ZnSnTe2, free-standing 2D crystal, parallel-stacked bilayer with Te in the hollow position by HSEsol (remark: doubtful) => E_vac − E_VBM 6.18 eV
WTe2, sheet by r²SCAN+rVV10 => E_vac − E_VBM 4.88 eV
MoSe2, free-standing 2D crystal, parallel bilayer, Se-on-Se stacking by LDA => E_vac − E_VBM 5.55 eV
GaInSeTe, free-standing 2D crystal, double layer, interlayer rotation 180°, Se at the In top site by PBE0@PBE (remark: doubtful) => E_vac − E_VBM 5.51 eV